DFT results

Task: estimate the HSE06+D3(BJ) result for the neutral tellurium vacancy (site 1 of 4) in monoclinic BiTe$_{2}$ in C2/m (in the tellurium-rich limit, using a cell of 36 atoms) (remark: doubtful: it includes the strain energy of another functional's geometry).
Answer: E$_{form}$ 1.69 eV

Task: estimate the r²SCAN result for a neutral P-on-Al antisite (site 1 of 2) in InAl2BP4 in R3m (32-atom cell, from the pure elements).
Answer: E$_{form}$ 3.24 eV

Task: estimate the HSE06 result for a neutral boron interstitial in monoclinic Zr$_{5}$NbC$_{6}$ in C2/m (36 atoms per supercell, pure elements as reference) (remark: doubtful: it includes the strain energy of another functional's geometry).
Answer: E$_{form}$ 2.20 eV

Q: What does vdW-DF2 give for a neutral C interstitial in Ni6InSn in P-6m2 (24-atom cell, from the pure elements) (remark: doubtful: it includes the strain energy of another functional's geometry)?
A: The E$_{form}$ is 1.33 eV.